rhombohedral Mo4S7Te (space group R3m) by DFT-LDA -> softest optical mode frequency at q = 0 (negative if unstable) 90.59 cm^-1
rhombohedral Cs3Rb2LiSb2 (space group R-3m) by r2SCAN meta-GGA -> softest optical mode frequency at q = 0 (negative if unstable) 30.16 cm^-1, mean electronic dielectric constant ε∞ 5.830, isotropically averaged refractive index n(λ → ∞) 2.414